Simulation summary

1. Ni(CH2CCH2) adsorbed on Ni-terminated δ-Ni2Si(100) (axes b < a < c): RPBE//rev-vdW-DF2 (remark: the same calculation in rev-vdW-DF2 missed its lab check) reaction energy of formation from solid nickel, gaseous CH4 and gaseous H2 3.87 eV